DFT results

According to transition-state theory on optB88-vdW//r2SCAN+rVV10, bis(1-dimethylamino-2-propoxo)copper adsorbed on a full inhibitor layer of (dimethylamino)trimethylsilane (bound by SiMe3(NMe2) + H* → SiC3H9* + C2H7N; 2.8 per nm²), less one molecule per cell, on a-SiO2 with an OH site density of 4.1 sites/nm² (1.45 nm² surface unit cell) (remark: not checked against measurements; one patch of a glass that a learned potential made; the slab has a lower form; with estimated vibrations) has a molecular desorption activation energy from the local Arrhenius slope at 250 °C of 1.32 eV, a lg(k_des/s⁻¹), molecular desorption, T = 150 °C of 3.4, a lg(k_des/s⁻¹), molecular desorption, T = 250 °C of 6.4 and a lg(k_des/s⁻¹), molecular desorption, T = 350 °C of 8.4.

At the transition-state theory on rev-vdW-DF2//r2SCAN+rVV10 level, HfCl4 adsorbed on a full inhibitor layer of (dimethylamino)trimethylsilane (bound by SiMe3(NMe2) → SiC3H9* + C2H6N*; 1.2 per nm²), less one molecule per cell, on tungsten (110) surface with an ordered (2×1) oxygen adlayer in three-fold hollows at half-monolayer coverage (1.70 nm² surface unit cell) (remark: not checked against measurements; with estimated vibrations) shows a molecular desorption activation energy from the local Arrhenius slope at 250 °C of 1.73 eV, a lg(k_des/s⁻¹), molecular desorption, T = 150 °C of -3.3, a lg(k_des/s⁻¹), molecular desorption, T = 250 °C of 0.6 and a lg(k_des/s⁻¹), molecular desorption, T = 350 °C of 3.3.

According to transition-state theory on rev-vdW-DF2//r2SCAN+rVV10, MoO2Cl2 adsorbed on a full inhibitor layer of iodoethane (bound by EtI → C2H5* + I*; 2.6 per nm²) on clean Mo(110) (1.54 nm² surface unit cell) (remark: not checked against measurements; the inhibitors move aside, over an unknown barrier; with estimated vibrations) has a molecular desorption activation energy from the local Arrhenius slope at 400 °C of 2.34 eV, a lg(k_des/s⁻¹), molecular desorption, T = 250 °C of -4.4, a lg(k_des/s⁻¹), molecular desorption, T = 400 °C of 0.7 and a lg(k_des/s⁻¹), molecular desorption, T = 550 °C of 3.9.

At the transition-state theory on r2SCAN+rVV10 level, MoCl5 adsorbed on a full inhibitor layer of pentanenitrile (bound by BuCN → C5H8N* + ½ H2; 2.8 per nm²) on clean TiN(100) (1.78 nm² surface unit cell) (remark: not checked against measurements; with estimated vibrations) shows a molecular desorption activation energy from the local Arrhenius slope at 400 °C of 3.69 eV, a log10 of the prefactor of molecular desorption in s⁻¹ at 400 °C of 19.3, a lg(k_des/s⁻¹), molecular desorption, T = 250 °C of -16.3, a lg(k_des/s⁻¹), molecular desorption, T = 400 °C of -8.4 and a lg(k_des/s⁻¹), molecular desorption, T = 550 °C of -3.4.

At the transition-state theory on rev-vdW-DF2//r2SCAN+rVV10 level, bis(cyclopentadienyl)dihydridomolybdenum adsorbed on a full inhibitor layer of acetic acid (bound by AcOH + NH2* → C2H3O2* + NH3; 4.3 per nm²), less one molecule per cell, on amorphous Si3N4 with 4.3 NH2 and 4.3 NH per nm² (1.16 nm² cell) (remark: not checked against measurements; one patch of a glass that a learned potential made; the slab has a lower form; with estimated vibrations) shows a molecular desorption activation energy from the local Arrhenius slope at 250 °C of 0.65 eV, a lg(k_des/s⁻¹), molecular desorption, T = 150 °C of 9.3, a lg(k_des/s⁻¹), molecular desorption, T = 250 °C of 10.8 and a lg(k_des/s⁻¹), molecular desorption, T = 350 °C of 11.8.

At the transition-state theory on HSE06-D3(BJ)//r2SCAN+rVV10 level, HfCl4 adsorbed on a full inhibitor layer of pivalic acid (bound by tBuCOOH + OH* → C5H9O2* + H2O; 3.3 per nm²), less one molecule per cell, on a-HfO2 with an OH site density of 6.7 sites/nm² (1.19 nm² surface unit cell) (remark: not checked against measurements; one patch of a glass that a learned potential made; with estimated vibrations) shows a molecular desorption activation energy from the local Arrhenius slope at 250 °C of 2.14 eV, a lg(k_des/s⁻¹), molecular desorption, T = 150 °C of -7.3, a lg(k_des/s⁻¹), molecular desorption, T = 250 °C of -2.4 and a lg(k_des/s⁻¹), molecular desorption, T = 350 °C of 0.9.

According to transition-state theory on r2SCAN+rVV10, bis(ethylcyclopentadienyl)ruthenium adsorbed on a full inhibitor layer of (dimethylamino)dimethyl(3,3,3-trifluoropropyl)silane (bound by SiMe2(C2H4CF3)(NMe2) → SiC7H15NF3* + ½ H2; 1.9 per nm²), less one molecule per cell, on clean Ru(0001) (1.57 nm² surface unit cell) (remark: not checked against measurements; with estimated vibrations) has a molecular desorption activation energy from the local Arrhenius slope at 250 °C of 2.00 eV, a log10 of the prefactor of molecular desorption in s⁻¹ at 250 °C of 18.5, a lg(k_des/s⁻¹), molecular desorption, T = 150 °C of -5.3, a lg(k_des/s⁻¹), molecular desorption, T = 250 °C of -0.7 and a lg(k_des/s⁻¹), molecular desorption, T = 350 °C of 2.3.

At the transition-state theory on r2SCAN+rVV10 level, tricarbonyl(1,3-cyclohexadiene)ruthenium adsorbed on a full inhibitor layer of acetylacetone (enol) (bound by Hacac → C5H7O2* + ½ H2; 2.7 per nm²), less one molecule per cell, on clean Cu(111) (1.48 nm² surface unit cell) (remark: not checked against measurements; the inhibitors move aside, over an unknown barrier; with estimated vibrations) shows a molecular desorption activation energy from the local Arrhenius slope at 250 °C of 1.30 eV, a log10 of the prefactor of molecular desorption in s⁻¹ at 250 °C of 17.1, a lg(k_des/s⁻¹), molecular desorption, T = 150 °C of 1.6, a lg(k_des/s⁻¹), molecular desorption, T = 250 °C of 4.5 and a lg(k_des/s⁻¹), molecular desorption, T = 350 °C of 6.5.

According to transition-state theory on rev-vdW-DF2//r2SCAN+rVV10, tetrakis(dimethylamido)titanium adsorbed on amorphous RuO2 film on Ru(0001) bearing 3.8 OH/nm² (model of the native oxide on Ru) (1.57 nm² surface unit cell) (remark: not checked against measurements; includes a change of the surface's moments; includes a rearrangement of the surface; its electronic state is in doubt; one patch of a glass that a learned potential made) has a molecular desorption activation energy from the local Arrhenius slope at 250 °C of 2.47 eV, a lg(k_des/s⁻¹), molecular desorption, T = 150 °C of -6.0, a lg(k_des/s⁻¹), molecular desorption, T = 250 °C of -0.4, a lg(k_des/s⁻¹), molecular desorption, T = 350 °C of 3.4 and a lg(k_des/s⁻¹), molecular desorption, T = 450 °C of 6.1.

According to transition-state theory on rev-vdW-DF2//r2SCAN+rVV10, dicarbonyl(cyclopentadienyl)(ethyl)ruthenium adsorbed on clean Co(0001) (0.84 nm² surface unit cell) (remark: this method missed its lab check on desorption) has a molecular desorption activation energy from the local Arrhenius slope at 250 °C of 1.97 eV, a lg(k_des/s⁻¹), molecular desorption, T = 150 °C of -4.0, a lg(k_des/s⁻¹), molecular desorption, T = 250 °C of 0.5, a lg(k_des/s⁻¹), molecular desorption, T = 350 °C of 3.6 and a lg(k_des/s⁻¹), molecular desorption, T = 450 °C of 5.7.